Computed values

Calculations on the ledge along [011] on the (100)-oriented surface of Pt (Fm$\bar{3}$m, #225) (no reconstruction, monolayer-high, from the (5 $\bar{1}$ 1) vicinal surface with 6.9 Å wide terraces) with LDA on rescaled PBEsol geometries (remark: the same calculation in r2SCAN+rVV10 missed its lab check; not converged with the slab's thickness or the k-mesh) yield a step energy per repeat unit along the edge of 66 meV and a formation energy per unit length of step edge of 23.9 meV/Å.